DD-PBE0 on HSE06 geometries predicts that the P_Si–B_C complex in 4H-SiC (4H polytype, charge +1, spin 1/2, on the quasi-cubic site of C and the quasi-cubic site of Si, about C1 symmetry) has an integrated spin density summed over all B sites of 0.28 electrons, an integrated spin density summed over all C sites of 0.55 electrons, an integrated spin density summed over all P sites of 0.01 electrons and an integrated spin density summed over all Si sites of 0.17 electrons. r2SCAN+rVV10 gives t-KNbO3(001) (space group P4mm) between Ru-terminated RuAl(001) electrodes in short circuit (16 cation planes thick, ending in NbO2 below and KO above, CsCl-type RuAl strained to fit the film, abrupt single-domain model) (remark: not checked against measurements) a min. principal electrode strain for lattice matching to the film (tensile > 0) of -5.8 % and a higher principal epitaxial strain of the electrode on the film (tensile positive) of -5.8 %. r2SCAN gives an O atom (bonded to 2 Ga and 1 Zn; 3.57 Å from the defect) at interstitial H (charge -1; as H on metal; nearest metals Zn at 1.6 Å, Ga at 2.9 Å, Zn at 3.0 Å, Zn at 3.2 Å and Ga at 3.4 Å) in amorphous Ga-Zn oxide (Ga:Zn = 1:2) (remark: such values missed their lab check; a learned potential made the glass; usually not the lowest form at this charge) an electric quadrupole coupling constant C_Q of the O-17 nucleus of 5.86 MHz and an EFG asymmetry parameter η of 0.54. LAK on r2SCAN geometries gives an O atom (bonded to 2 In and 1 Zn; 3.34 Å from the defect) at an O vacancy (charge +2; the missing O was bonded to 3 In; nearest metals In at 2.3 Å, In at 2.4 Å, In at 2.5 Å, Zn at 3.2 Å and In at 3.4 Å) in amorphous In-Ga-Zn-O (In:Ga:Zn = 2:1:2) (remark: such values missed their lab check; a learned potential made the glass; includes a lasting rearrangement of the glass) an electric quadrupole coupling constant C_Q of the O-17 nucleus of 4.14 MHz. binary-encounter-Bethe (BEB) theory on G0W0 levels//ωB97X-D3(BJ) gives gaseous WO2Et2 (name: diethyldioxotungsten) (remark: not checked against measurements) an electron-impact ionisation rate coefficient for Maxwellian electrons at kT = 2 eV of 3.1e-16 m³/s, an electron-impact ionisation rate coefficient for Maxwellian electrons at kT = 3 eV of 3e-15 m³/s, an electron-impact ionisation rate coefficient for Maxwellian electrons at kT = 5 eV of 2.2e-14 m³/s and an electron-impact ionisation rate coefficient for Maxwellian electrons at kT = 10 eV of 1.3e-13 m³/s. PBEsol predicts that Cl diffusion along the Σ9 (221)[1-10] STGB in fcc Cu (remark: the same calculation in r2SCAN missed its lab check; may depend on the cell's width) has an energy barrier for Cl interstitial or interstitialcy migration along [1-10] of 0.41 eV. RPBE//rev-vdW-DF2 gives the splitting of surface-bound Al(CH3)2Cl into surface-bound Al(CH3)2 and Cl on the Al/Sc-terminated (111) face of Al3Sc already carrying 16.4 adsorbed aluminum atoms per square nanometer (1.16 nm² cell) (remark: the surface itself rearranges; an adsorbed state may be short-lived) an E_a from the adsorbed reactant of 0.54 eV. PBE0-D3(BJ)//ωB97X-D3(BJ) gives the gas-phase ligand-exchange reaction GaH2F + BH3 → GaH3 + BH2F (remark: not checked against measurements) a heat of reaction ΔH at 298 K of -50.7 kJ/mol. r2SCAN gives an O atom (bonded to 2 In and 2 Ga; to 1 In and 2 Ga without the defect; 2.63 Å from the defect) at interstitial H (charge -1; as H on metal; nearest metals Ga at 1.6 Å, In at 2.3 Å, Zn at 2.7 Å, In at 2.8 Å and In at 3.3 Å) in amorphous In-Ga-Zn oxide (In:Ga:Zn = 3:2:1) (remark: not checked against measurements; a learned potential made the glass; usually not the lowest form at this charge; without the cell's charged background, about 0.2 eV higher per unit of positive charge; with the core hole its sign may differ) an O 1s binding energy shift without final-state effects, relative to the O average in the defect-free film of 0.11 eV and an O 1s binding energy shift without final-state effects, relative to the same atom in the absence of the defect of 0.01 eV. HSE06 on r2SCAN+rVV10 geometries gives PtSSe (Se/Pt/S, bottom to top) atop monolayer HfS2, AbC AcB stacking (sites lettered from the bottom, anions in capitals, strained to a common lattice) (remark: not checked against measurements) a computed energy gap of 1.22 eV. r2SCAN predicts that C11b-WSi2 (114)[1-10] STGB with interstitial O (one solute atom per 0.82 nm²) (remark: not checked against measurements) has a change in ideal work of separation per segregant atom, Rice-Wang thermodynamic model, segregant remaining at its as-fractured site (negative if embrittling) of -2.09 eV, an areal change in separation energy caused by the solute, with no solute rearrangement to other sites on the fracture surface of -0.41 J/m² and an E_FS^seg (interstitial site in bulk WSi2, solute unmoved by the cleavage, negative = binding) of -4.96 eV. ωB97M-V//ωB97X-D3(BJ) predicts that the gas-phase dissociative ionization e⁻ + LaH(tBu)2 → La(tBu)2⁺ + H + 2 e⁻ (remark: not checked against measurements) has a 0 K thermochemical limit for the reaction of 7.46 eV. r2SCAN+rVV10 predicts that the reaction Si-H* + InMe2(dmp) → Si-InMe(dmp)* + CH4 (ligand exchange on a hydrogen-ended surface; dmp = 3-dimethylaminopropyl) on Si(100)-(2×1), with one H on each dimer atom (1.18 nm² cell) (remark: not checked against measurements) has an adsorption energy prior to reaction (negative values indicate binding) of -0.55 eV, an E(separated products) − E(separated reactants) of -1.41 eV, an energy of reaction ΔE_r at the most favourable site studied (reactants and products both separated) of -1.48 eV and an energy of reaction with all products still adsorbed, relative to the isolated reactants of -1.34 eV. PBEsol gives wurtzite GaN doped with 8.33% Fe on the cation sites (stress-free, one quasi-random Ga44Fe4N48 cell, lowest unconstrained path found for polarization reversal in 48 formula units) (remark: not checked against measurements) a polarization reversal barrier of 112.5 meV per formula unit. binary-encounter-Bethe (BEB) theory on G0W0 levels//ωB97X-D3(BJ) predicts that gaseous GeH2(AsH3) (name: (arsine)dihydridogermanium) (remark: not checked against measurements) has an electron-impact ionisation rate coefficient for Maxwellian electrons at kT = 2 eV of 7.8e-16 m³/s, an electron-impact ionisation rate coefficient for Maxwellian electrons at kT = 3 eV of 4.8e-15 m³/s, an electron-impact ionisation rate coefficient for Maxwellian electrons at kT = 5 eV of 2.4e-14 m³/s and an electron-impact ionisation rate coefficient for Maxwellian electrons at kT = 10 eV of 1e-13 m³/s. r2SCAN gives an O atom (bonded to 2 Ga and 1 Zn at 1.84 to 2.00 Å) in a-GaZnO (Ga:Zn = 1:1) (defect-free, quenched sample 5) (remark: such values missed their lab check; a learned potential made the glass) an electric quadrupole coupling constant C_Q of the O-17 nucleus of 4.32 MHz and an EFG asymmetry parameter η of 0.41.